With DFT (r2SCAN), we obtain for Hg2SiF6 in R3m a volume of 19 Å³ per atom. With r2SCAN, for the best-conducting or the mean polarisation, we obtain for titanium molybdenum carbide (TiMoC2) in R-3m (remark: above a zero of ε1 at 1.95 eV that is too damped to count) an energy of the lowest plasmon for the best-conducting or the mean polarisation of 13.33 eV. With DFT (r2SCAN), we obtain for BaSr(TeO3)2 in P1 a net magnetic moment of 0.0 μB per atom. With DFT (r2SCAN), we obtain for ThCuPO in P4/nmm a formation energy of -2.2 eV per atom. Calculations on YZnAsS in P3m1 (temperature: 300) with Boltzmann equation in PET-MAD, on a structure that the potential relaxed and DFT didn't yield a share of the lattice thermal conductivity that is tunnelling between modes at 300 K by the Boltzmann equation in a learned potential of 1 %, a share of the heat-carrying phonons' scattering that is by four-phonon collisions at 300 K by the Boltzmann equation in a learned potential of 7 % and a free path beyond which half of the heat is carried at 300 K by the Boltzmann equation in a learned potential of 61.5 nm. With DFT (r2SCAN), we obtain for Ba2TiSnO6 in Fm-3m a volume of 13 Å³ per atom. Calculations on SrHg2Tl2 intermetallic in I4/mmm with DFT (r2SCAN) yield a volume of 30 Å³ per atom. Calculations on Mg3P2 in Ia-3 with hybrid DFT (HSE06) yield a computed least direct gap of 2.24 eV. Experiment gives it a band gap of 1.6 eV (approximate value). Calculations on ilmenite-type zinc metasilicate in R-3 with r2SCAN, of the electrons alone, at long wavelengths yield a birefringence of 0.023 and a refractive index of 1.879. Measurements on ZnSiO3 (amorphous) find a refractive index of 1.65 (at 589 nm). Calculations on CsPb2S2F in Cm with DFT (r2SCAN) yield a density of 6.15 g/cm³ and a cohesive energy of 3.55 eV/atom. Calculations on ordered Zr0.5Ti0.5O2 in Pca2_1 with DFT (r2SCAN) yield an electronic permittivity of 5.62, a lowest optical vibration at Γ of 99 cm⁻¹, a highest vibration at Γ, with the longitudinal shift of 866 cm⁻¹ and a mean frequency of the polar vibrations of 181 cm⁻¹. With r2SCAN, from the optical spectrum, we obtain for Cs3LiO in P63/mcm a plasma energy of the free electrons of 2.39 eV.